Calculated properties

r2SCAN+rVV10 gives the Mo(110)/w-Al₀.₆₇Sc₀.₃₃N(0001)/Mo(110) capacitor in short circuit (8 cation planes thick, ordered alloy with zigzag chains of the rarer cation, bcc Mo strained to fit the film, abrupt single-domain model, with 1 N removed and 1 O added for each outermost cation at its top interface, polarized toward the top interface, at the interface that the polarization points away from) (remark: not checked against measurements) a N_contacts/A for N(film)–Mo(electrode) of 19.3 per nm², a shortest contact distance between film N and electrode Mo atoms of 2.07 angstrom, an average N–Mo contact length (N in the film, Mo in the electrode) of 2.33 angstrom, a N_contacts/A for Al(film)–Mo(electrode) of 13.3 per nm², a shortest contact distance between film Al and electrode Mo atoms of 2.66 angstrom and an average Al–Mo contact length (Al in the film, Mo in the electrode) of 2.92 angstrom.